* initially clean a-InGaZnO4 after O → 2 Br exchange at 3.4 O sites per nm², removal of one surface atom as InBr3(g), 1.16 nm² surface cell: HSE06//r2SCAN+rVV10 (remark: not checked against measurements; a rebuilt layer, which a real surface needn't reach; an upper bound; one patch of a glass that a learned potential made) energy required for removal at the least strongly held site found, any ligands being taken from the surface 2.74 eV
* AlN(0001) with a mixed termination of 75% Al–NH2 and 25% Al–NH3, after Cl replaces 6.0 × 10¹⁴ NH2 per cm², removal of one surface atom as AlCl3(g), 1.00 nm² surface cell: rev-vdW-DF2//r2SCAN+rVV10 (remark: not checked against measurements; a rebuilt layer, which a real surface needn't reach; an upper bound; the polar slab has an unscreened field) energy required for removal at the least strongly held site found, any ligands being taken from the surface 4.73 eV
* fluorinated monoclinic ZrO2(001) with 7.5 bridging fluorine atoms per nm², after adsorbing 3.7 HF molecules per nm², removal of one surface atom as H2O(g), 1.07 nm² surface cell: RPBE//r2SCAN+rVV10 (remark: not checked against measurements; an upper bound) energy required for removal at the least strongly held site found, any ligands being taken from the surface 1.23 eV
* initially bare rutile SnO2(110), after adsorbing 3.1 HCl per nm², removal of one surface atom as SnCl4(g), 1.29 nm² cell: HSE06//r2SCAN+rVV10 (remark: not checked against measurements; an upper bound; sensitive to the slab's thickness) energy required for removal at the least strongly held site found, any ligands being taken from the surface 6.43 eV
* initially bare Al(110), after adsorbing 4.4 H per nm², removal of one surface atom as AlH(g), 0.90 nm² cell: RPBE//r2SCAN+rVV10 (remark: not checked against measurements; a rebuilt layer, which a real surface needn't reach; an upper bound) energy required for removal at the least strongly held site found, any ligands being taken from the surface 2.71 eV
* originally bare (0001) face of alpha-Al2O3 after uptake of 7.3 HBr molecules per square nanometer, removal of one surface atom as H2O(g), 1.37 nm² surface cell: rev-vdW-DF2//r2SCAN+rVV10 (remark: not checked against measurements; a rebuilt layer, which a real surface needn't reach; an upper bound) energy required for removal at the least strongly held site found, any ligands being taken from the surface 1.92 eV
* F-covered Ru(0001) at a coverage of 15.9 F atoms/nm², starting from the clean surface, removal of one surface atom as RuF4(g), 0.76 nm² surface cell: rev-vdW-DF2//r2SCAN+rVV10 (remark: not checked against measurements; an upper bound) energy required for removal at the least strongly held site found, any ligands being taken from the surface 2.34 eV
* S-covered Mo(110) at a coverage of 14.3 S atoms/nm², starting from the clean surface, removal of one surface atom as MoS(g), 0.84 nm² surface cell: RPBE//r2SCAN+rVV10 (remark: not checked against measurements; a rebuilt layer, which a real surface needn't reach; an upper bound) energy required for removal at the least strongly held site found, any ligands being taken from the surface 5.04 eV